Simulation summary

Si–C bond cleavage in the SiC or SiCO cluster model Si(OH)3-CH2SiH3 by HF in aqueous solution, 1 further explicit water, etchant at 1 mol/L, dissociative path by LC-ωPBE-D3(BJ)/SMD//B3LYP-D4 (remark: this method missed its lab check) -> ΔG of the reactant complex vs. separated reactants (25 °C) 23.4 kJ/mol, Gibbs energy of the first transition state relative to the separated reactants (Si-C breaks and 2 H transfers, 25 °C) 164.7 kJ/mol, ΔG(intermediate) vs. separated reactants (bond broken, site left vacant, 25 °C) 132.9 kJ/mol, Gibbs free energy of TS2 (Si–F bond formation and 2 H transfers) relative to the separated reactants at 25 °C 160.9 kJ/mol, G(product complex) − G(separated reactants) at 25 °C -72.4 kJ/mol
the aqueous oxidation of the Si-Si bond of SiH(SiH3)2-SiH3 (a cluster model of silicon) by HO2⁻, 3 further explicit waters, etchant at 1 mol/L, multistep oxidation by ωB97M-V/SMD//B3LYP-D4 (remark: this method missed its lab check) -> ΔG of the reactant complex vs. separated reactants (25 °C) 22.5 kJ/mol, G_rel of the 1st TS (forming Si–O bond, 25 °C, zero at separated reactants) 30.5 kJ/mol, Gibbs energy change on forming the intermediate (bond not yet broken) from the isolated reactants at 25 °C 13.5 kJ/mol, second transition-state free energy at 25 °C for silicon–oxygen bond formation with hydrogen transfer and cleavage of the Si–Si and O–O bonds, referenced to infinitely separated reactants 40.6 kJ/mol, G(product complex) − G(separated reactants) at 25 °C -481.1 kJ/mol
aqueous cleavage of the Si-Si bond of SiH2-SiH2 in the ring SiH2(SiH2)5 (a cluster model of amorphous silicon) by water, 3 additional explicit water molecules, pure water, associative mechanism by r2SCAN-D4/SMD//B3LYP-D4 (remark: this method missed its lab check) -> ΔG of the reactant complex vs. separated reactants (25 °C) 21.8 kJ/mol, Gibbs free energy at 25 °C of adduct intermediate Int1 referenced to the infinitely separated reactants 103.0 kJ/mol, ΔG(TS2, Si–Si cleavage) vs. separated reactants at 25 °C 120.4 kJ/mol, G_rel of intermediate 2 after bond scission and attachment of a new group to the center (25 °C, reference: separated reactants) 103.4 kJ/mol, G(product complex) − G(separated reactants) at 25 °C -33.3 kJ/mol
Si–Ge bond cleavage in Si(GeH3)(OH)2-GeH3 (SiGe cluster model) by OH⁻ and N(CH3)4⁺ in aqueous solution, extra explicit H2O: 3, etchant: 1 mol/L, preassociated, mechanism: associative by ωB97M-V/C-PCM//B3LYP-D4 (remark: this method missed its lab check) -> ΔG of the reactant complex vs. separated reactants (25 °C) -36.7 kJ/mol, G_rel of the 1st TS (forming Si–O bond, 25 °C, zero at separated reactants) 16.8 kJ/mol, Gibbs free energy at 25 °C of adduct intermediate Int1 referenced to the infinitely separated reactants -22.7 kJ/mol, Gibbs energy of the Si–Ge cleavage transition state (TS2) at 25 °C measured from the reactants at infinite separation -21.5 kJ/mol, G_rel of intermediate 2 after bond scission and attachment of a new group to the center (25 °C, reference: separated reactants) -67.2 kJ/mol, Gibbs energy ΔG of transition state 3 (hydrogen transfer step) with respect to infinitely separated reactants at 25 °C -50.6 kJ/mol
aqueous cleavage of the Si-H bond of SiH(SiH3)2-H (a cluster model of silicon) by HF with acetic acid, extra explicit H2O: 3, etchant: 1 mol/L, preassociated, mechanism: associative by ωB97M-V/C-PCM//B3LYP-D4 (remark: this method missed its lab check) -> ΔG of the reactant complex vs. separated reactants (25 °C) 36.2 kJ/mol, ΔG(separated reactants → intermediate adduct) at 25 °C 102.8 kJ/mol, G(product complex) − G(separated reactants) at 25 °C -32.6 kJ/mol
SiH(OH)2-GeH3 + HO2⁻ reaction in aqueous solution (Si–Ge bond oxidation, SiGe cluster model), 3 more waters included explicitly, 1 mol dm⁻³ etchant, oxidation proceeds stepwise by LC-ωPBE-D3(BJ)/SMD//B3LYP-D4 (remark: this method missed its lab check) -> ΔG of the reactant complex vs. separated reactants (25 °C) -11.8 kJ/mol, G_rel of the 1st TS (forming Si–O bond, 25 °C, zero at separated reactants) 24.4 kJ/mol, ΔG(separated reactants → intermediate adduct) at 25 °C 8.3 kJ/mol, free energy of the second transition state (formation of the Ge-O bond, cleavage of the Si-Ge and O-O bonds and hydrogen transfer) with respect to the isolated reactants at 25 °C 41.0 kJ/mol, G(product complex) − G(separated reactants) at 25 °C -478.9 kJ/mol
Si-O bond-breaking step in wet etching of Hf silicate by aqueous OH⁻ (cluster model Si(OH)3-OHf(OH)3), 3 additional explicit water molecules, 1 M etchant, associative mechanism by r2SCAN-D4/SMD//B3LYP-D4 (remark: this method missed its lab check; includes the metal's uptake of water; the metal may hold too few waters; forms with a further bridge, which can be much lower, were left out) -> ΔG of the reactant complex vs. separated reactants (25 °C) -85.7 kJ/mol, G_rel of the 1st TS (forming Si–O bond, 25 °C, zero at separated reactants) -3.8 kJ/mol, Gibbs free energy at 25 °C of adduct intermediate Int1 referenced to the infinitely separated reactants -16.2 kJ/mol, Gibbs energy ΔG of the 2nd intermediate (addition complex) relative to the infinitely separated reactants at 25 °C -34.2 kJ/mol, ΔG(separated reactants → Si-O cleavage TS3) at 25 °C -21.7 kJ/mol, G(product complex) − G(separated reactants) at 25 °C -71.1 kJ/mol
aqueous reaction Si(OH)3-N(SiH3)2 + F⁻ + NH4⁺ (Si–N cleavage, silicon nitride cluster model), extra explicit H2O: 3, etchant: 1 mol/L, preassociated, mechanism: associative by LC-ωPBE-D3(BJ)/SMD//B3LYP-D4 (remark: this method missed its lab check) -> ΔG of the reactant complex vs. separated reactants (25 °C) 19.2 kJ/mol, G_rel of the 1st TS (forming Si–F bond, 25 °C, zero at separated reactants) 39.5 kJ/mol, Gibbs free energy at 25 °C of adduct intermediate Int1 referenced to the infinitely separated reactants 27.2 kJ/mol, Gibbs free energy of the second transition state (H transfer) relative to the separated reactants at 25 °C 60.3 kJ/mol, Gibbs energy ΔG of the 2nd intermediate (addition complex) relative to the infinitely separated reactants at 25 °C 44.9 kJ/mol, G_rel of the 3rd TS (Si–N bond scission with H transfer, T = 25 °C, zero at isolated reactants) 51.6 kJ/mol
the aqueous cleavage of the Si-H bond of Si(GeH3)(SiH3)2-H (a cluster model of SiGe) by HF2⁻, 3 further explicit waters, etchant at 1 mol/L, direct path with no adduct by ωB97M-V/C-PCM//B3LYP-D4 (remark: this method missed its lab check) -> ΔG of the reactant complex vs. separated reactants (25 °C) 42.5 kJ/mol, activation free energy ΔG‡ for Si–H scission with Si–F bond formation and H transfer at 25 °C (referenced to infinitely separated reactants) 97.9 kJ/mol, G(product complex) − G(separated reactants) at 25 °C -32.6 kJ/mol
H3PO4-induced splitting of the Si–N bond in a water-solvated silicon nitride cluster (Si(NH2)3-NHSi(OH)3), 3 additional explicit water molecules, 1 M etchant, associative mechanism by PBE0-D3(BJ)/SMD//B3LYP-D4 (remark: this method missed its lab check) -> ΔG of the reactant complex vs. separated reactants (25 °C) -33.1 kJ/mol, Gibbs energy of activation for TS1 measured from the separated reactants (Si-O formation and H transfer, 25 °C) -1.5 kJ/mol, Gibbs free energy at 25 °C of adduct intermediate Int1 referenced to the infinitely separated reactants -85.5 kJ/mol, Gibbs free energy of the second transition state (H transfer) relative to the separated reactants at 25 °C -40.1 kJ/mol, Gibbs energy ΔG of the 2nd intermediate (addition complex) relative to the infinitely separated reactants at 25 °C -56.8 kJ/mol, relative Gibbs energy of intermediate 3 (adduct, 25 °C, separated reactants = 0) -59.7 kJ/mol
aqueous Si-N bond scission in Si(NH2)F2-N(SiH3)2 (a cluster representing silicon nitride) by HF in the presence of H3O⁺, extra explicit H2O: 3, etchant: 1 mol/L, preassociated, mechanism: associative by r2SCAN-D4/SMD//B3LYP-D4 (remark: this method missed its lab check) -> ΔG of the reactant complex vs. separated reactants (25 °C) 15.6 kJ/mol, Gibbs energy of activation for TS1 measured from the separated reactants (Si-F formation and H transfer, 25 °C) 18.8 kJ/mol, Gibbs free energy at 25 °C of adduct intermediate Int1 referenced to the infinitely separated reactants -36.2 kJ/mol, Gibbs free energy of TS2 (Si–O bond formation) relative to the separated reactants at 25 °C -16.8 kJ/mol, Gibbs energy ΔG of the 2nd intermediate (addition complex) relative to the infinitely separated reactants at 25 °C -36.1 kJ/mol, Gibbs energy ΔG of transition state 3 (hydrogen transfer step) with respect to infinitely separated reactants at 25 °C -25.4 kJ/mol
aqueous cleavage of the Si-O bond of Si(OH)3-OCH3 (a cluster model of deposited SiO2) by F⁻, 3 additional explicit water molecules, 1 M etchant, associative mechanism by r2SCAN-D4/SMD//B3LYP-D4 (remark: this method missed its lab check) -> ΔG of the reactant complex vs. separated reactants (25 °C) 1.0 kJ/mol, G_rel of the 1st TS (forming Si–F bond, 25 °C, zero at separated reactants) 35.3 kJ/mol, ΔG(separated reactants → intermediate adduct) at 25 °C 22.3 kJ/mol, ΔG_TS2 (Si-O breaking + 2 H transfers, T = 25 °C, relative to the free reactants) 58.3 kJ/mol, G(product complex) − G(separated reactants) at 25 °C 12.2 kJ/mol
reaction SiH2(OH)-SiF3 + HF (Si-Si cleavage, aqueous, Si cluster model), 3 additional explicit water molecules, 1 M etchant, associative mechanism by DLPNO-CCSD(T)/CBS//B3LYP-D4 plus ωB97M-V/SMD solvation (remark: this method missed its lab check) -> ΔG of the reactant complex vs. separated reactants (25 °C) 24.4 kJ/mol, relative Gibbs free energy of TS1 (Si-F bond forming and 2 H transfers, 25 °C, separated reactants set to zero) 48.9 kJ/mol, Gibbs free energy at 25 °C of adduct intermediate Int1 referenced to the infinitely separated reactants 28.8 kJ/mol, ΔG(TS2, Si–Si cleavage) vs. separated reactants at 25 °C 50.2 kJ/mol, G_rel of intermediate 2 after bond scission and attachment of a new group to the center (25 °C, reference: separated reactants) 38.6 kJ/mol, free energy of the third transition state (Si–O bond forming, hydrogen transfer) with respect to the isolated reactants at 25 °C 30.5 kJ/mol
the aqueous cleavage of the Si-C bond of Si(OH)2F-CH3 (a cluster model of a low-k organosilicate) by water, 3 further explicit waters, in pure water, direct path with no adduct by ωB97M-V/C-PCM//B3LYP-D4 (remark: this method missed its lab check) -> ΔG of the reactant complex vs. separated reactants (25 °C) 6.8 kJ/mol, Gibbs energy of the transition state relative to the separated reactants (Si-O forms, Si-C breaks and 3 H transfers, 25 °C) 190.6 kJ/mol, G(product complex) − G(separated reactants) at 25 °C -73.6 kJ/mol
aqueous oxidation of the Si-H bond of Si(SiH3)(CH3)(OH)-H (a cluster model of silicon with carbon) by H2O2, 3 more waters included explicitly, 1 mol dm⁻³ etchant, oxidation proceeds stepwise by DLPNO-CCSD(T)/CBS//B3LYP-D4 plus ωB97M-V/SMD solvation (remark: this method missed its lab check) -> ΔG of the reactant complex vs. separated reactants (25 °C) 27.5 kJ/mol, ΔG(separated reactants → intermediate adduct) at 25 °C 108.3 kJ/mol, free energy of the second transition state (H–O bond forming, Si–H and O–O bonds breaking, hydrogen transfer) with respect to the isolated reactants at 25 °C 125.6 kJ/mol, G(product complex) − G(separated reactants) at 25 °C -434.3 kJ/mol
aqueous-phase reaction of HF2⁻ with Si(OH)3-SiH3 (Si cluster model) that breaks the Si-Si bond, 4 additional explicit water molecules, 1 M etchant, associative mechanism by r2SCAN-D4/SMD//B3LYP-D4 (remark: this method missed its lab check) -> ΔG of the reactant complex vs. separated reactants (25 °C) 0.2 kJ/mol, G_rel of the 1st TS (forming Si–F bond, 25 °C, zero at separated reactants) 38.0 kJ/mol, ΔG(separated reactants → intermediate adduct) at 25 °C 19.6 kJ/mol, Gibbs energy at 25 °C of the second activated complex (Si–Si bond scission and 3 hydrogen transfers) taking the separated reactants as zero 48.3 kJ/mol, G(product complex) − G(separated reactants) at 25 °C -113.7 kJ/mol
the aqueous cleavage of the Si-H bond of Si(OSiH3)(SiH3)2-H (a cluster model of silicon's native oxide) by water, 3 further explicit waters, in pure water, associative path by ωB97M-V/C-PCM//B3LYP-D4 (remark: this method missed its lab check) -> ΔG of the reactant complex vs. separated reactants (25 °C) 29.2 kJ/mol, ΔG(separated reactants → intermediate adduct) at 25 °C 102.6 kJ/mol, ΔG_TS2 (Si-H breaking + H transfer, T = 25 °C, relative to the free reactants) 102.1 kJ/mol, G(product complex) − G(separated reactants) at 25 °C -57.5 kJ/mol
reaction of the F⁻ anion with Si(OH)F2–OSiH3 (model compound for SiO2) that cleaves the Si–O linkage in water, 2 additional explicit water molecules, 1 M etchant, associative mechanism by DLPNO-CCSD(T)/CBS//B3LYP-D4 plus ωB97M-V/SMD solvation (remark: this method missed its lab check) -> ΔG of the reactant complex vs. separated reactants (25 °C) -6.0 kJ/mol, G_rel of the 1st TS (forming Si–F bond, 25 °C, zero at separated reactants) 5.0 kJ/mol, Gibbs free energy at 25 °C of adduct intermediate Int1 referenced to the infinitely separated reactants -28.8 kJ/mol, Gibbs energy ΔG of the 2nd intermediate (addition complex) relative to the infinitely separated reactants at 25 °C 8.5 kJ/mol, relative Gibbs energy of transition state 3 (Si-O cleavage and 2 H transfers, separated reactants = 0, 25 °C) 58.1 kJ/mol, G(product complex) − G(separated reactants) at 25 °C -24.8 kJ/mol
Ge-O bond breaking by H3PO4(aq) in a cluster model of germanium (GeH(GeH3)2-OH), 3 additional explicit water molecules, 1 M etchant, associative mechanism by r2SCAN-D4/SMD//B3LYP-D4 (remark: this method missed its lab check) -> ΔG of the reactant complex vs. separated reactants (25 °C) 9.3 kJ/mol, ΔG(separated reactants → intermediate adduct) at 25 °C 12.6 kJ/mol, G(product complex) − G(separated reactants) at 25 °C -7.8 kJ/mol
aqueous-phase Si–N bond scission by HF + H3O⁺ in the SiCN model cluster Si(NH2)3-N(CH3)2, extra explicit H2O: 3, etchant: 1 mol/L, preassociated, mechanism: associative by PBE0-D3(BJ)/SMD//B3LYP-D4 (remark: this method missed its lab check) -> ΔG of the reactant complex vs. separated reactants (25 °C) -61.4 kJ/mol, G_rel of the 1st TS (forming Si–F bond, 25 °C, zero at separated reactants) -44.2 kJ/mol, ΔG(separated reactants → intermediate adduct) at 25 °C -130.6 kJ/mol, Gibbs energy of the Si–N cleavage transition state (TS2) at 25 °C measured from the reactants at infinite separation -86.3 kJ/mol, G(product complex) − G(separated reactants) at 25 °C -210.4 kJ/mol
neutral hydrolysis of the B-F bond of [B(OH)2F-F]⁻ in water, 3 further explicit waters, in pure water, dissociative path by PBE0-D3(BJ)/SMD//B3LYP-D4 (remark: this method missed its lab check) -> ΔG of the reactant complex vs. separated reactants (25 °C) 10.6 kJ/mol, Gibbs energy of the first transition state relative to the separated reactants (B-F breaks, 25 °C) 55.1 kJ/mol, ΔG(intermediate) vs. separated reactants (bond broken, site left vacant, 25 °C) 18.3 kJ/mol, Gibbs free energy of TS2 (B–O bond formation) relative to the separated reactants at 25 °C 54.1 kJ/mol, G(product complex) − G(separated reactants) at 25 °C 29.5 kJ/mol
the aqueous cleavage of the Si-Ge bond of SiH2(OH)-GeH3 (a cluster model of SiGe) by water, 3 further explicit waters, in pure water, associative path by PBE0-D3(BJ)/SMD//B3LYP-D4 (remark: this method missed its lab check) -> ΔG of the reactant complex vs. separated reactants (25 °C) 10.6 kJ/mol, Gibbs free energy at 25 °C of adduct intermediate Int1 referenced to the infinitely separated reactants 87.5 kJ/mol, G_rel of intermediate 2 after bond scission and attachment of a new group to the center (25 °C, reference: separated reactants) 53.0 kJ/mol, G(TS3, 2 H transfers) − ΣG(isolated reactants) at 25 °C 57.2 kJ/mol, G(product complex) − G(separated reactants) at 25 °C -62.1 kJ/mol
aqueous oxidation of the Ge-Ge bond of Ge(SiH3)2(OH)-GeH3 (a cluster model of SiGe) by HO2⁻, one-step oxidation pathway at c_etchant = 1 M, model with 3 additional explicit H₂O by r2SCAN-D4/SMD//B3LYP-D4 (remark: this method missed its lab check) -> ΔG of the reactant complex vs. separated reactants (25 °C) 1.9 kJ/mol, Gibbs energy of the transition state relative to the separated reactants (2 Ge-O bonds form, Ge-Ge breaks, O-O breaks and H transfer, 25 °C) 36.2 kJ/mol, G(product complex) − G(separated reactants) at 25 °C -345.8 kJ/mol
aqueous cleavage of the B-O bond of [B(OH)F2-OSiH3]⁻ (a cluster model of borosilicate glass) by water (helped by H3PO4), dissociative reaction path, 1 M etchant, 3 added explicit waters by ωB97M-V/SMD//B3LYP-D4 (remark: this method missed its lab check) -> ΔG of the reactant complex vs. separated reactants (25 °C) 6.9 kJ/mol, Gibbs energy of the first transition state relative to the separated reactants (B-O breaks and H transfer, 25 °C) 69.3 kJ/mol, ΔG(intermediate) vs. separated reactants (bond broken, site left vacant, 25 °C) 59.2 kJ/mol, G(product complex) − G(separated reactants) at 25 °C 13.6 kJ/mol